* SiO2 in P6222: r²SCAN calculated band gap 6.25 eV [experiment: SiO2 (amorphous): band gap 9.1 eV]